DFT results

## INT2 of the aqueous In–O bond cleavage in the In(OH)2(H2O)–OIn(OH)2(H2O) cluster (In2O3 model) by HF2⁻ with NH4⁺, 3 further explicit waters, etchant at 1 mol/L, its parts already together, a path on which the metal first binds the new group; at this point: with the bond whole and a new group other than water on the metal
B3LYP-D4/C-PCM results
interatomic distance r(In-O) for the bond to the departing group: 2.176 angstrom